Calculated properties

PBEsol on r²SCAN+rVV10 geometries run on ferroelectric Pca2_1 ZrO₂(001) film sandwiched between Ti-terminated TiN(111) electrodes under short-circuit conditions, 8 cation planes thick, rock-salt TiN strained to fit the film, abrupt single-domain model, polarization counted from cubic fluorite, with 1 O added for each outermost cation at its top interface, polarized away from the top interface (remark: not checked against measurements) finished: normal component of the electric field within the film (negative if directed against the polarisation) = -3.5 MV/cm
r²SCAN ΔSCF on r²SCAN+rVV10 geometries run on (OH + H)/Ge(100)-(2×1) (one pair per dimer, all OH on one side of the row), C atom (in C2H5Zn; bonded to 3 H and C) of reacted ZnEt2 (split into C2H6OZn (with OH from the slab, on O) and C2H5 (on Ge)), coverage = 0.78/nm2 (remark: its lab check passed, but had no case like this; other products may be lower) finished: C 1s core ionization energy (relative to the vacuum level of the surface with no adsorbate, calibrated using one experimental peak) = 289.06 eV
r2SCAN run on iridium (Ir) [Fm-3m], brittle cleavage along a (111) sheet of Zr solutes occupying Ir lattice sites, Γ_Zr = 3.91 nm⁻² (1 per 4 primitive 2D cells), cell charge q = 0, cut between atomic planes spaced by 2.22 Å, post-cleavage state with Zr on the geometry-optimized surface finished: net Bader charge of zirconium = 1.78 e, closest Zr-Ir contact = 2.739 Å, Zr height above the topmost host atom = 0.34 Å
HSE06-D3(BJ) on r²SCAN+rVV10 geometries run on bilayer of GaSe-type Ga2SeTe (Se-Ga-Ga-Te from the bottom) on ZrSe2 midway between AbC AbbA and AbC BccB stacking, site order bottom to top, uppercase = anion, coherently strained layers (remark: not checked against measurements; sensitive to the layer spacing, which this method didn't relax) finished: energy relative to AbC AbbA stacking = 39.65 meV per unit cell